Calculations on a film of ScTaO4(110) on Lu2O3(110) with r2SCAN+rVV10 yield a work of separation per unit area of 2.82 J/m², a shortest nearest-neighbor distance across the interface of 1.98 angstrom and an interfacial dipole of 1.74 eV.
With r2SCAN+rVV10, we obtain for a film of ThNi2(10-11) on NiSi(001) a work of separation per unit area of 3.68 J/m², a shortest nearest-neighbor distance across the interface of 2.15 angstrom and a contact potential difference (CPD) of -1.37 eV.
With r2SCAN+rVV10, we obtain for a film of Sn(100) on ZnSnF6(01-12) (remark: this method failed a lab check: work of separation) a work of separation per unit area of 0.300 J/m².
Calculations on Fm-3m MgO(100) on Pnma Sb2Se3(101) with r2SCAN+rVV10 with HSE06 band edges yield a barrier height for holes going from MgO to Sb2Se3 of -0.298 eV and a barrier height for electrons going from Sb2Se3 to MgO of 5.05 eV.